Simulation summary

At the r²SCAN level, the (100) surface of ScPd4Au [Cmmm] (6.0 Å film) shows an E_surf of 1.67 J/m².
At the GGA-PBEsol level, K3ScH5F [P1] shows a maximum phonon frequency at Γ (simulation cell) of 1340 1/cm.
At the r²SCAN level, the (110) surface of SnPtGe [F-43m] (8.8 Å film) shows an average DOS within approximately ±0.2 eV of the Fermi level of 0.306 states/eV per atom.
At the HSE level, a neutral N vacancy (next to 1 In, 3 Sc and 2 Y) in YSc2InN4 [C2/m] (32-atom cell) shows a computed largest Eg near the Fermi energy of 1.195 eV and a computed energy gap between occupied and unoccupied states of 0.000 eV.
At the TASK level, Sn2SiGeN4 [Cm] shows a hole effective mass (harmonic mean over directions) of 0.602 m_e.
At the EAM (force field) level, Ti5Pt4Pd [P4/mmm] shows a GH of 33.98 GPa, a Hill-averaged Young's modulus of 94.87 GPa, an elastic modulus C11 of 201.2 GPa, an elastic modulus C12 of 102.0 GPa, an elastic modulus C13 of 145.6 GPa and an elastic modulus C33 of 188.8 GPa.
According to HSE, a 2D sheet of AcTlI has an electron affinity of 3.32 eV.
At the PET-OMat-S (machine-learned potential) level, W3TaNb2Pt6 [C2/m] shows a GH of 126.1 GPa, a Hill-averaged Young's modulus of 324.7 GPa, a maximum phonon frequency at Γ (simulation cell) of 218.2 1/cm, an energy relative to the composition-weighted average of WNbPt2 and WTaPt2 in their Cmmm forms of -1.074 meV per atom, a Voigt-Reuss-Hill Poisson ratio ν_VRH of 0.287 and a longitudinal sound speed in the polycrystalline material of 4.834 km s⁻¹.
According to DFT-LDA, a 2D sheet of Bi3InSb2Te9 [Cm] (1 layer) (remark: doubtful) has an electron effective mass m* of 0.65 m_e.
According to B3LYP, Hg5SSeTe3 [Cm] has a computed largest Eg near the Fermi energy of 0.431 eV and a computed energy gap between occupied and unoccupied states of 0.431 eV.
At the GGA-PBEsol level, Ta6Nb [C2/m] shows an average DOS within approximately ±0.2 eV of the Fermi level of 1.337 states/eV per atom.
At the HSE level, Au3AgSn2 [Cmcm] (remark: doubtful: it includes the strain energy of another functional's geometry) shows a formation energy per atom of -0.05 eV atom⁻¹.
According to GGA-PBEsol, the neutral point defect V_Ag in AgCu2Al4 [R-3m] (28-atom cell) has an average DOS within approximately ±0.4 eV of the Fermi level of 0.293 states/eV per atom.
According to optB88-vdW, the point defect I_Se in ordered CdSe0.4Te0.6 [Cm] (1 in 6) (remark: doubtful: it includes the strain energy of another functional's geometry) has an energy of substitution of 0.46 eV.
At the MACE-MPA-0 (machine-learned potential) level, the point defect Sc_Se in beta-InSe [P63/mmc] (1 in 16) (remark: doubtful: it includes the strain energy of another functional's geometry) shows an energy of substitution of 1.65 eV.
At the TASK level, the (100) surface of YFeCrSi2 [I-4m2] (7.7 Å film) shows a computed band gap of 0.00 eV.
According to HSE, the (100) surface of RbLiZnO2 [I-4m2] (7.0 Å film) has a mean nearest-neighbor separation of 2.100 angstrom, a slab thickness d between the centres of the outermost atoms of 7.660 angstrom and a closest atom–atom distance of 1.863 angstrom.
At the r²SCAN level, the (010) surface of Al2AsSb [R-3m] (7.6 Å film) shows a work function φ of 4.78 eV.
According to GGA-PBEsol, the (110) surface of Sc5Fe [C2/m] (12.2 Å film) has a work function φ of 2.89 eV.
According to GGA-PBEsol, the (001) surface of Fe3Co4 [I4/mmm] (9.8 Å film) has a net magnetic moment μ of 2.12 μ_B/atom.
According to r²SCAN, Si8Ge5CSn2 [Pm] has a computed band gap of 0.00 eV.
At the r²SCAN level, Ga4Al2PSb4As [P1] shows a hole effective mass (harmonic mean over directions) of 0.165 m_e and an energy relative to the composition-weighted average of Ga4Al2PAs5 and Ga4Al2PSb5 in their R3 forms of 2.793 meV per atom.
According to GGA-PBEsol, the point defect N_O (4-fold site) in Zn2SiO4 [P-3m1] (12.5% N) has a net μ_spin per cell of 1 Bohr magnetons and a maximum site-projected spin moment of 0.359 Bohr magnetons.
According to HISS, the (110) surface of rutile-type MoO2 (6.9 Å film) has a computed band gap of 0.00 eV.
According to r²SCAN, the point defect Al_Ga (11-fold site) in CaPd4Ga6 [P-6m2] (5.56% Al) has a cell length a of 7.333 angstrom, a unit-cell parameter c of 4.010 angstrom, an average distance from the dopant site to its 11 nearest neighbors of 2.795 angstrom and a change in average atomic volume of -0.215 %.
According to r²SCAN, the point defect Ru_V in Mg3V2O8 [Cmce] (1 in 4) has a net μ_spin per cell of 1 Bohr magnetons and a maximum site-projected spin moment of 0.500 Bohr magnetons.
According to r²SCAN, the (110) surface of YRuRhSn [F-43m] (4.6 Å film) (remark: doubtful) has an average DOS within approximately ±0.2 eV of the Fermi level of 0.675 states/eV per atom.
At the HSE06+D3(BJ) level, the point defect I_Te (site 2 of 4) in ordered Hf0.5Ti0.5Te2 [P-3m1] (1 in 24) shows an average DOS within approximately ±0.4 eV of the Fermi level of 0.314 states/eV per atom.
At the r²SCAN level, the (110) surface of Fr2NaFeCl6 [Fm-3m] (7.3 Å film) shows an electron affinity of 5.01 eV.
At the rev-vdW-DF2 level, the (100) surface of Na2PtSe2 [Cmc21] (7.4 Å film) shows a computed smallest valence-to-conduction band gap at the same k-point of 0.691 eV.
According to HSE12, the point defect N_O (next to 2 Sc and 2 Y) in YSc2O4 [Cmcm] (1 in 24) has an average DOS within approximately ±0.4 eV of the Fermi level of 0.092 states/eV per atom.
According to HSE, the point defect Co_Cu in Ba2CuO4 [I4/mmm] (1 in 5) (remark: doubtful: the cells may differ in a second way, such as a distortion that only some of them made, so their differences needn't come from the stated change) has an energy of substitution of -2.99 eV.